Computed values

At the DFT-PBEsol level, sulfur replacing nitrogen (site 2 of 2) in beta-N4Si3 (1/16 substitution) shows an energy of substitution of 5.03 eV.

At the AM05 level, copper replacing chromium in BCr (space group Cmcm, No. 63) (1/12 substitution) (remark: doubtful: it includes the strain energy of another functional's geometry) shows an energy of substitution of 1.94 eV.

According to DFT (LDA), chlorine replacing phosphorus in In2PTe (space group R-3m, No. 166) (1/7 substitution) has an energy of substitution of -1.38 eV.

According to DFT (LDA), boron replacing carbon in wurtzite CSi (1/18 substitution) (remark: doubtful: it includes the strain energy of another functional's geometry) has an energy of substitution of 2.26 eV.

According to DFT-PBEsol, iodine replacing selenium (site 1 of 3) in PPbSe3 (space group P21/c, No. 14) (1/24 substitution) has an energy of substitution of 0.63 eV.

According to DFT-PBE, arsenic replacing bismuth (site 6 of 6) in AlBi2Ga (space group P1, No. 1) (1/12 substitution) has an energy of substitution of -0.68 eV.

According to SevenNet-0 (machine-learned potential), cadmium replacing gallium in AlAs4GaIn2 (space group R3m, No. 160) (1/4 substitution) has an energy of substitution of 0.37 eV.

At the optB86b-vdW level, zinc replacing aluminum in AlCTaTi (space group P-3m1, No. 164) (1/8 substitution) (remark: doubtful: it includes the strain energy of another functional's geometry) shows an energy of substitution of 0.69 eV.

According to DFT-PBEsol, Sc substituting for In in InGa3O6 (space group R3) (1 in 4) has an energy of substitution of -4.86 eV.

According to DFT-PBEsol, cadmium replacing palladium (14-fold site) in Pd2Si4TiW (space group P4/mmm, No. 123) (1/8 substitution) has an energy of substitution of 1.88 eV.

According to MACE-MPA-0 (machine-learned potential), aluminum replacing zinc in stannite CuGaS4Zn2 (1/8 substitution) has an energy of substitution of -0.30 eV.

According to MACE-MPA-0 (machine-learned potential), antimony replacing lead in La2PbS4 (space group I-42d, No. 122) (1/4 substitution) has an energy of substitution of 1.47 eV.